Calculated properties

r²SCAN with the gap of HSE06, with independent particles gives 9R-BaSiO3 a highest principal refractive index n_max (λ → ∞) of 1.88 and a single-oscillator energy E_0 of 12.4 eV.
r²SCAN's bands fitted to HSE06's (with spin-orbit coupling) gives Ca6PbN2Se (Fm-3m) (temperature: 600, bands: hse06, carriers: holes, doping: 19) an energy gap E_g of the band structure used, at the HSE06+SOC level of 0.63 eV.
Experimentally, Be3Al2Si6O18 (P6/mcc) has a density of 2.66 g/cm³ (beryl). r²SCAN predicts that beryl (Be3Al2Si6O18) has a density of 2.63 g/cc, an energy relative to the most stable decomposition products of -5 meV/atom and a cohesive energy E_c of 6.44 eV atom⁻¹.
r²SCAN predicts that Zr3NiO (Cmcm) has a total magnetic moment per atom of 0.00 μB/atom.
r²SCAN+rVV10 gives HgGaSi5As3 (#1) an average volume per atom of 21.9 A^3/atom.
r²SCAN predicts that Cs2Cd5SnSe8 (#15) has a total magnetic moment per atom of 0.00 μB/atom.
the Boltzmann equation for a metal (on r²SCAN's electron-phonon coupling, with PBEsol's spin-orbit correction) gives W2RhPt3 (#5) an electron MFP at 300 K (r²SCAN, incl. SOC correction if any) of 8.4 nm, a ρ_ph(300 K) from r2SCAN with any SOC correction of 13.42 uOhm cm, a resistivity of a square wire of width 8 nm at 300 K of 17.8 uOhm cm, a τ_Drude (300 K, r2SCAN, SOC-corrected where applicable) of 10.8 fs, a resistivity anisotropy ρ_max/ρ_min (r2SCAN, with any spin-orbit correction) of 4.56 and an electrical resistivity due to phonon scattering at 300 K in the direction of highest conductivity (r²SCAN plus any spin-orbit coupling correction) of 7.58 uOhm cm.
r²SCAN gives ZrGe2O6 (#162) a density of 5.87 g/cc, an energy relative to the most stable decomposition products of 35 meV/atom and a cohesive energy E_c of 5.83 eV atom⁻¹.
r²SCAN gives PrBiO3 (R3c) a density of 7.77 g/cc and an energy relative to the most stable decomposition products of 90 meV/atom.
Boltzmann equation in PET-MAD, on a structure that the potential relaxed and DFT didn't predicts that MgV2O6 (#12) (temperature: 300) has an average lattice thermal conductivity at 300 K from the Boltzmann transport equation with a machine-learned potential of 4.59 W/m-K, a lattice thermal conductivity (LTC) along the highest-LTC direction, MLFF-based BTE, 300 K of 6.21 W/m-K, a lowest directional lattice thermal conductivity at 300 K from the Boltzmann transport equation with a machine-learning interatomic potential of 3.16 W/m-K, a ratio of maximum to minimum directional lattice thermal conductivity at 300 K from the Boltzmann transport equation with a machine learning interatomic potential of 1.97, a direction-averaged LTC in the isotopically pure limit at 300 K (MLP-based phonon BTE) of 4.60 W/m-K and an average fractional linewidth Γ/ω at T = 300 K from the phonon BTE with an ML potential of 3.85 %.
r²SCAN predicts that BeGeP2 (#122) has an average volume per atom of 17.5 A^3/atom.
AMSET, without screening, in r²SCAN with spin-orbit coupling predicts that V2O5 (P4/n) (temperature: 900, carriers: electrons, doping: 19) has an AMSET-calculated electron mobility μ_e at 900 K of 3 cm²/Vs, a thermoelectric power from AMSET for 10¹⁹ electrons/cm³ at 900 K of -499 uV/K and a maximum n-type power factor at 900 K (AMSET) of 5.2 μW/(cm K²).